First-principles data

Q: What does HSE06-D3(BJ)//r2SCAN+rVV10 give for the etch step (*O)3SiH + HF(g) + H2O(g) → (*O)2SiHF + *OH + H2O(g) (HF breaking the Si-O back bond, with H2O as the proton's relay) on Si-H-terminated α-cristobalite SiO2(101) with 4.9 Si-H nm⁻² (1.63 nm² surface cell)?
A: The theoretical E_gap (thin slab, incl. surface states, before reaction) is 8.43 eV, the highest occupied level of the slab relative to the vacuum level before reaction is -8.94 eV, the lowest unoccupied orbital energy of the initial slab on the absolute vacuum scale is -0.51 eV, the theoretical E_gap (thin slab, incl. surface states, TS) is 7.31 eV, the theoretical HOMO–LUMO gap of the thin slab after the step (including surface states, any gaseous product removed) is 8.08 eV and the highest occupied eigenvalue of the reacted slab, referenced to the vacuum level, with no gas-phase products present is -8.73 eV.

Task: estimate the r2SCAN+rVV10 result for the reaction N-GaEt2* + NH3 + NH3 → N-GaEt(NH2)* + C2H6 + NH3 (co-reactant's ligand exchange; following N-H* + GaEt3 → N-GaEt2* + C2H6; the grafted Ga is bonded to one N and one NH2 of the surface) on β-Si3N4(0001) surface with 6.0 NH2/nm² and 6.0 NH/nm² (1.50 nm² supercell).
Answer: theoretical energy gap of the unreacted thin slab including surface states 3.85 eV and theoretical energy gap of the thin slab including surface states at the reaction's saddle point 3.31 eV